Calculations on tetragonal Fe2 Mn1 N1 Sn1 (P4/mmm) with LDA yield a largest local spin magnetic moment μ_spin of 0.000 Bohr magnetons.